{"compound": "HfTiSnS₆", "space_group": "#146", "system": "freestanding sheet, 1 layer", "method": "rVV10", "remark": "doubtful", "E_vac − E_VBM [eV]": 6.63}
{"compound": "Cs2Y2S3Te", "space_group": "P3m1", "system": "(11-20) surface, 8.3 Å film", "method": "r²SCAN+D3(BJ)", "E_vac − E_VBM [eV]": 4.01}
{"compound": "CsAuTe₂Se", "space_group": "#15", "system": "(001) facet, 11.4 Å film", "method": "EV93", "E_vac − E_VBM [eV]": 4.37}
{"compound": "BeCu₂Br₄", "space_group": "#121", "system": "(100) facet, 5.6 Å film", "method": "DFT-LDA", "E_vac − E_VBM [eV]": 5.92}
{"compound": "PtSSe", "system": "freestanding sheet", "method": "BLYP", "E_vac − E_VBM [eV]": 5.68}
{"compound": "Hg₂Zn₃Se₃Te₂", "space_group": "#160", "system": "(112̄0) facet, 8.5 Å film", "method": "r2SCAN meta-GGA", "E_vac − E_VBM [eV]": 5.56}
{"compound": "CuC3NH4I", "system": "sheet", "method": "HISS", "E_vac − E_VBM [eV]": 5.50}
{"compound": "InAsS₃", "system": "substitutional P on the As site (PAs) in a sheet, 1 in 4", "method": "HSEsol", "E_vac − E_VBM [eV]": 6.03}
{"compound": "Ga3AlP2Sb2", "space_group": "P3m1", "system": "(11-20) surface, 10.2 Å film", "method": "HSE06 hybrid DFT", "E_vac − E_VBM [eV]": 5.18}
{"compound": "SrYCuSe₃", "space_group": "#11", "system": "(010) facet, 8.1 Å film", "method": "HSE06 hybrid DFT", "E_vac − E_VBM [eV]": 5.49}
{"compound": "KCNSe", "space_group": "P21/c", "system": "(010) surface, 3.7 Å film", "method": "DFT (PBEsol)", "E_vac − E_VBM [eV]": 5.26}
{"compound": "AgInSeTe", "space_group": "#9", "system": "(010) facet, 8.8 Å film", "method": "DFT (PBEsol)", "E_vac − E_VBM [eV]": 5.34}
{"compound": "CdHg₂Zn₂Se₅", "space_group": "#44", "system": "(100) facet, 8.3 Å film", "method": "vdW-DF2", "E_vac − E_VBM [eV]": 5.48}
{"compound": "Tl2ZrF6", "space_group": "P-3m1", "system": "(10-10) surface, 5.3 Å film", "method": "HSE06 hybrid DFT", "E_vac − E_VBM [eV]": 8.20}
{"compound": "Cs₂PoI₆", "space_group": "#225", "system": "(111) facet, 13.5 Å film", "method": "DFT (PBEsol)", "E_vac − E_VBM [eV]": 5.75}
{"compound": "Sc₂CF₂", "space_group": "#166", "system": "freestanding sheet, 1 layer", "method": "HSE06+D3", "E_vac − E_VBM [eV]": 5.39}
{"compound": "Mo5Se9Te", "space_group": "Cm", "system": "sheet, 2 layers", "method": "HSE06+D3(BJ)", "remark": "doubtful", "E_vac − E_VBM [eV]": 5.72}
{"compound": "Al2PAs", "space_group": "Pmn21", "system": "(100) surface, 7.9 Å film", "method": "PBEsol+D3(BJ)", "E_vac − E_VBM [eV]": 5.58}
{"compound": "IrNiO4", "space_group": "P2/c", "system": "(001) surface, 10.0 Å film", "method": "HSE06 hybrid DFT", "E_vac − E_VBM [eV]": 6.73}
{"compound": "potassium aurate (KAuO₂)", "space_group": "#63", "system": "(100) facet, 6.5 Å film", "method": "r²SCAN+D4", "E_vac − E_VBM [eV]": 3.95}
{"compound": "GaAl₃P₃As", "system": "(112̄0) slab, about 10 Å thick (on the ordered crystal's own axes), with Sb for the outermost As", "method": "DFT-LDA", "E_vac − E_VBM [eV]": 5.60}
{"compound": "Pt₂S₃Se", "space_group": "#12", "system": "freestanding sheet, 1 layer", "method": "HSEsol", "E_vac − E_VBM [eV]": 6.65}
{"compound": "BaSe₂S", "space_group": "#113", "system": "(100) facet, 10.6 Å film", "method": "HSE06 hybrid DFT", "E_vac − E_VBM [eV]": 5.56}
{"compound": "PbSn2S2Se", "space_group": "Cmc21", "system": "(110) surface, 5.7 Å film", "method": "HISS", "E_vac − E_VBM [eV]": 5.51}
{"compound": "calcium squarate (CaC₄O₄)", "space_group": "#141", "system": "(110) facet, 9.7 Å film", "method": "PBEsol+D3(BJ)", "E_vac − E_VBM [eV]": 6.64}
{"compound": "BeCdSe₂", "space_group": "#33", "system": "(100) facet, 13.5 Å film", "method": "HSE06 hybrid DFT", "E_vac − E_VBM [eV]": 6.38}
{"compound": "BaBi₂O₆", "space_group": "#70", "system": "(010) facet, 8.1 Å film", "method": "optPBE-vdW", "E_vac − E_VBM [eV]": 6.59}
{"compound": "GaAl₂AsSb₂", "space_group": "#119", "system": "(100) facet, 6.4 Å film", "method": "r2SCAN meta-GGA", "E_vac − E_VBM [eV]": 5.01}
{"compound": "CaLa₂HfO₆", "space_group": "#14", "system": "(010) facet, 11.9 Å film", "method": "BEEF-vdW", "E_vac − E_VBM [eV]": 5.62}
{"compound": "B₂NP", "space_group": "#115", "system": "(100) facet, 13.0 Å film", "method": "r2SCAN meta-GGA", "E_vac − E_VBM [eV]": 5.04}
{"compound": "BaAgVTe₃", "space_group": "#11", "system": "(010) facet, 8.5 Å film", "method": "DFT (PBEsol)", "E_vac − E_VBM [eV]": 3.86}
{"compound": "Y₂ScN₃", "space_group": "#164", "system": "(112̄0) facet, 6.7 Å film", "method": "HSEsol", "E_vac − E_VBM [eV]": 3.54}